ordered Ge0.4Sn0.6 (C2/m, #12), Ge-site Bi (site 1 of 2), 1 out of 12 / LDA / substitution energy 0.18 eV
CuBiSCl2 (Cmcm, #63), S-site As, 1 out of 6 / MACE-MPA-0+D3(BJ) (machine-learned potential) / substitution energy 1.34 eV
InAl2N3 (Cm, #8), N-site S (site 2 of 6), 1 out of 18 / AM05 (remark: doubtful: it includes the strain energy of another functional's geometry) / substitution energy 3.02 eV
ordered Sn0.125Ge0.875 (Pmm2, #25), Sn-site As, 1 out of 4 / PBE / substitution energy 0.29 eV
ZnGeN2 (zinc germanium nitride) (P3m1, #156), Ge-site Fe, 1 out of 9 / r2SCAN+rVV10 / substitution energy 0.36 eV
TaGa3 (I4/mmm, #139), Ga-site Al (site 1 of 2), 1 out of 27 / PBEsol / substitution energy 0.03 eV
LiPt6Pd (P4/mmm, #123), Li-site Ga, 1 out of 4 / PET-OMAD-S (machine-learned potential) / substitution energy -0.24 eV
PtInGa (F-43m, #216), Ga-site Al, 1 out of 8 / PBE / substitution energy -0.36 eV
ordered Ga0.5Al0.5Sb (R3m, #160), Al-site Zn, 1 out of 7 / PET-OMat-S (machine-learned potential) / substitution energy 0.30 eV
InGaAl2N4 (P-42m), Pb substituting for Ga, 1 in 4 / SevenNet-0 (machine-learned potential) / substitution energy 3.12 eV
IrAl2 (P4/mmm, #123), Al-site Zn, 1 out of 16 / SevenNet-l3i5 (machine-learned potential) / substitution energy 0.27 eV
Si (Ia-3), Al substituting for Si, 1 in 32 / AM05 (remark: doubtful: it includes the strain energy of another functional's geometry) / substitution energy 0.55 eV
FeSi-type ruthenium monosilicide, Si-site Ge, 1 out of 16 / PET-OMAD-S (machine-learned potential) / substitution energy 0.83 eV
Hf4Al3 (Cmmm), Ga substituting for Al, 1 in 12 / MACE-MPA-0 (machine-learned potential) / substitution energy -0.14 eV
InScO3 (R3c, #161), In-site Ce, 1 out of 8 / PBE / substitution energy -4.11 eV
ordered In0.75Ga0.25Se (P3m1, #156), Se-site Cl (site 1 of 4), 1 out of 16 / PBE+D3(BJ) / substitution energy 0.23 eV
InGaAsSb (R3m), Ge substituting for Sb, 1 in 7 / r²SCAN / substitution energy 0.51 eV
NaLiGeTeO6 (R3, #146), Ge-site Sn, 1 out of 4 / r²SCAN / substitution energy 0.26 eV
ZrTaN2 (P-6m2, #187), Zr-site vanadium, 1 out of 9 / PBEsol / substitution energy 1.44 eV
In4PAs2Sb (P3m1), Ge substituting for P, 1 in 4 / LAK (remark: doubtful: it includes the strain energy of another functional's geometry) / substitution energy 1.17 eV
Al2O3 (R-3), Ce substituting for Al (site 2 of 3), 1 in 16 / PET-OMat-S (machine-learned potential) / substitution energy 1.32 eV
antiperovskite Sr3SnO (Pm-3m), Bi substituting for Sn, 1 in 7 / PBEsol / substitution energy -0.13 eV
Mg3MnNi2 (Fd-3m, #227), Mn-site Cr, 1 out of 4 / PBEsol / substitution energy 0.50 eV
Ge2Si7C3 (Cm, #8), Ge-site Bi (4-fold site), 1 out of 6 / PET-OMAD-S+D3(BJ) (machine-learned potential) / substitution energy 1.89 eV
CoPtSi2 (Pmc21, #26), Co-site Cu, 1 out of 8 / PBE / substitution energy 1.34 eV
CdZn2In2O6 (R3m, #160), Zn-site Al (site 1 of 2), 1 out of 8 / r²SCAN / substitution energy -3.84 eV
TaWSSe3 (P3m1, #156), W-site Fe, 1 out of 4 / LDA (remark: doubtful: it includes the strain energy of another functional's geometry) / substitution energy 2.20 eV
Ru2Br3I3 (Amm2), Cl substituting for I (site 2 of 2), 1 in 12 / PBE+D3(BJ) / substitution energy -0.30 eV
ordered Hf0.5Ti0.5N (Pmmn, #59), Ti-site Ge, 1 out of 8 / r²SCAN / substitution energy 5.87 eV
HfZr2N3 (P-3m1, #164), N-site C (site 4 of 4), 1 out of 18 / PBE / substitution energy 1.89 eV
willemite-II silicon nitride, N-site O, 1 out of 16 / r²SCAN / substitution energy 1.29 eV
Rh3Pb2Se2 (R-3m, #166), Pb-site As (6-fold site), 1 out of 8 / r²SCAN / substitution energy 0.81 eV